ZnRh2Se4 (Fd-3m) by r2SCAN → net magnetization 0.00 μ_B/atom
double perovskite Pb2MgTeO6 (R-3) by r2SCAN → net magnetization 0.00 μ_B/atom
BaTiRh (P4/nmm) by r2SCAN → net magnetization 0.00 μ_B/atom
Au2ZrCl6 (C2/m) by r²SCAN+rVV10 → net magnetization 0.00 μ_B/atom